InGa5Bi6 [C2/m] | DFT-PBEsol | energy of formation: 0.07 eV per atom
Zn2RhBa [R3m, #160] | DFT-PBEsol | energy of formation: -0.30 eV per atom
GaAgCa2N [P21/m, #11] | hybrid DFT (HSE06) (remark: doubtful: it includes the strain energy of another functional's geometry) | energy of formation: -0.52 eV per atom
Sc5Sb4Se [Immm, #71] | hybrid DFT (HSE06) (remark: doubtful: it includes the strain energy of another functional's geometry) | energy of formation: -1.27 eV per atom
InGa7 [I4/mmm] | hybrid DFT (HSE06) | energy of formation: 0.07 eV per atom
CrAsTe [P213, #198] | DFT (LDA) (remark: doubtful: it includes the strain energy of another functional's geometry) | energy of formation: -0.07 eV per atom
Nb2Sr2BaO8 [R3m, #160] | DFT (r2SCAN) | energy of formation: -3.18 eV per atom
Na2Rb3CsAs2 [P3m1, #156] | DFT-PBEsol | energy of formation: -0.33 eV per atom
In2PAs [P-6m2, #187] | PBEsol+D3(BJ) (remark: doubtful: it includes the strain energy of another functional's geometry) | energy of formation: 0.02 eV per atom
Zn4Zr5Mg [P4/mmm, #123] | BEEF-vdW (remark: doubtful: it includes the strain energy of another functional's geometry) | energy of formation: -0.20 eV per atom
Cs4RhO4 [I4/m] | r²SCAN+D3(BJ) (remark: not the ground state) | energy of formation: -1.31 eV per atom
IrLu4La2Te2 [Amm2, #38] | DFT (r2SCAN) | energy of formation: -0.81 eV per atom
HfWS4 [C2/m, #12] | DFT (LDA) (remark: doubtful: it includes the strain energy of another functional's geometry) | energy of formation: -1.13 eV per atom
TaNb2Ge2 [P4/mbm] | PET-MAD-S 1.6 (machine-learned potential) | energy of formation: -0.45 eV per atom
AuSr2 [Pnnm, #58] | BLYP (remark: doubtful: it includes the strain energy of another functional's geometry) | energy of formation: -0.77 eV per atom
Ge2Mg2Se2STe [Cm, #8] | hybrid DFT (HSE06) | energy of formation: -0.68 eV per atom